Computed values

## S substituting for Sc at the metastable form of the coincidence interface of Al3Sc(111) with N-terminated wurtzite AlN(000-1), one solute atom per 1.16 nm², matched at 4:13 surface cells, rotated by 13.9°, AlN strained by 3.2% and 3.2%
PBEsol results
remark: not checked against measurements; an idealized interface, with no sites tried inside the AlN; the clean interface may be only metastable; the solute relaxes over 1 Å off that site
min E_seg vs. substitutional solute in bulk Al₃Sc (E_seg < 0: segregation favored): -3.13 eV

## bare (0001) face of ruthenium, reaction Ru(EtCp)2 → C14H17Ru* + H* (by C-H scission; Ru(EtCp)2 = bis(ethylcyclopentadienyl)ruthenium) at a full inhibitor layer of benzenethiol (bound by PhSH → C6H5* + S* + ½ H2; 1.9 per nm²), 1.57 nm² cell
r2SCAN+rVV10 results
remark: not checked against measurements; an unconfirmed saddle; the inhibitors move aside, over an unknown barrier
transition-state energy relative to the separated reactants: 2.57 eV
activation barrier from the adsorbed state: 3.49 eV
TS energy on the inhibited surface relative to that on the uninhibited surface, each at its best site: 4.87 eV

## dissociation of adsorbed SiH₃CH₃ into adsorbed SiH₂CH₃ and an adsorbed H atom on Si-terminated MnP-type RhSi(011) (axes b < a < c)
harmonic transition-state theory on r2SCAN+rVV10//rev-vdW-DF2 results
remark: the same calculation in rev-vdW-DF2 missed its lab check on barriers
log₁₀ of the forward rate constant kf (s⁻¹) at 200 °C: 11.8
log₁₀ of the forward rate constant kf (s⁻¹) at 300 °C: 11.9
log₁₀ of the forward rate constant kf (s⁻¹) at 400 °C: 12.0
300 °C reverse rate constant per site at unit coverages, log10(k/s⁻¹): 2.5
log10 of the reaction probability per gas-surface collision at 300 °C: 0.0

## P-doped silica glass (PSG, atomic P/Si = 1/8, Si₃₂P₄O₇₄ supercell), reaction Si-O + HCl → Si-Cl + H-O of one molecule with one Si-O bond, at one 1.63 Å bond picked for a low product, with the attacked Si bonded to 4 O, and the leaving O to 2 Si at an angle of 137° to the bond
PBE0-D3(BJ) on r2SCAN+rVV10 geometries results
remark: barely checked against measurements; the glass is a bond-switching model; probably about 0.2 eV too low, to judge by coupled cluster on molecules
ΔE‡ (relative to the separated gas molecule and glass): 2.22 eV

## iPr-dad adsorbed on Al/Co-terminated CoAl(110), iPr-dad: 1,4-diisopropyl-1,4-diazabutadiene
r2SCAN+rVV10//rev-vdW-DF2 results
remark: the same calculation in rev-vdW-DF2 missed its lab check on binding energies; the slab's lower magnetic state isn't used
adsorption free energy in the harmonic approximation at 200 °C and 10 Pa: -2.03 eV
adsorption free energy in the harmonic approximation at 300 °C and 10 Pa: -1.70 eV
adsorption free energy in the harmonic approximation at 400 °C and 10 Pa: -1.38 eV

## thermal ALD of NiSi on Ni/Si-terminated NiSi(111) from Ni(Me-amd)2, then Si3H8, doses: 10 Pa for 2 s then 100 Pa for 10 s, with 5 s purges, Me-amd: N,N'-dimethylacetamidinate
a mean-field microkinetic model on r2SCAN+rVV10//rev-vdW-DF2 (worse than guessing on published processes) results
remark: this model missed its lab check; growth from the precursor alone may be false; the precursor already loosens a ligand as it lands; the model has no sink for the precursor's carbon, so any that stays limits growth; saturation is unsure, as dense layers rebuild the surface; no growth of NiSi, with solid C favoured; that may be false, as this functional puts deposition too far uphill
net areal density of Ni atoms added per cycle at 100 °C: 0.00 atoms/nm²
net areal density of Si atoms added per cycle at 100 °C: 0.00 atoms/nm²

## Pd(001)/P4mm-PbTiO₃(001)/Pd(001) junction in short circuit, 17 cation planes thick, ending in TiO2, fcc Pd strained to fit the film, abrupt single-domain model
RPBE on r2SCAN+rVV10 geometries results
remark: the same calculation in HSE06 missed its lab check; carriers spilled into the film in r2SCAN+rVV10, so barriers and fields reflect a pinned band edge, not the interface
electron barrier height for polarization directed away from the interface: 0.90 eV
EC − EF at the interface that the polarisation points towards: -0.12 eV
φBp at the interface where P points from the electrode into the film: 0.83 eV
depth of the valence-band maximum below the electrode Fermi level (P toward the interface): 1.86 eV

## interstitial O in amorphous In-Ga-Zn-O with an In:Ga:Zn atomic ratio of 2:1:3, charge -1, with O bonded to Zn at 1.89 Å, Ga at 2.22 Å, In at 2.28 Å
r2SCAN results
remark: a learned potential made the glass
net Bader charge of that oxygen atom: -0.94 e

## a-SiO₂ with OH coverage of 4.1 nm⁻², C atom (in a molecule with no bond to the surface; bonded to H, N and 2 C; one of 2 alike) of intact adsorbed SiH3(NiPr2), coverage 0.69 per nm²
r2SCAN ΔSCF on r2SCAN+rVV10 geometries results
remark: its lab check passed, but had no case like this; one small patch, and a learned potential made the glass; the surface is metastable, as it has a lower form; at best metastable, as a reacted form is lower
BE(C 1s) relative to E_vac of the surface prior to adsorption (single-line experimental calibration): 291.50 eV

## clean Cu(111) compared with amorphous HfO₂ with an OH density of 6.7 nm⁻², initial uptake of HfCl4 after the inhibitor (dimethylamino)trimethylsilane (100 Pa; a layer with a one-molecule gap in each cell wherever it stays), precursor at 10 Pa
transition-state theory on optB88-vdW//r2SCAN+rVV10 (no better than guessing on published processes) results
remark: r2SCAN+rVV10 missed its lab check on sticking probabilities; first steps on ideal surfaces, not a film's selectivity; one patch of a glass that a learned potential made; the limits are for a further step that takes 1 s or no time; this approach missed its lab check on selectivity; uptake on HfO2 may be too high
lower bound on the uptake rate on Cu(111) relative to that on HfO₂ at 150 °C, as log10: -8.1
lower bound on the uptake rate on Cu(111) relative to that on HfO₂ at 250 °C, as log10: -9.6
orders of magnitude by which uptake on Cu(111) is faster than on HfO₂ at 150 °C, upper limit: 0.0
orders of magnitude by which uptake on Cu(111) is faster than on HfO₂ at 250 °C, upper limit: 0.0

## the reaction Ru(C2H5)Cl3* + H* → RuCl3* + C2H6* on Al-terminated RuAl(100)
optB88-vdW//rev-vdW-DF2 results
remark: this method puts whole depositions too far uphill; a bond is so stretched that an adsorbate may be little more than its pieces
surface reaction energy ΔE, each adsorbate in its own cell: 0.34 eV

## intermediate in the gas-phase ligand metathesis WCl₆ + AlI₃ → WCl₅I + AlClI₂, singlet, with both the old and the new bonds, off the path
ωB97X-D3(BJ) results
relative entropy at 298 K and 1 bar (vs. separated reactants): -164.9 J/(mol K)
Hirshfeld charge of the first reactant fragment: 0.02 e